- La on Si's site with added H near the interface of nitrided SiO2 on the polar faces of 4H-SiC, 2.9 Å into the 4H-SiC from interface 1, the Si face, (0001), of 4H-SiC against nitrided SiO2: hybrid DFT (HSE06) (remark: one site in one model; a broken-symmetry spin state; not checked against measurements) +2/+1 CTL referenced to the 4H-SiC VBM 0.00 eV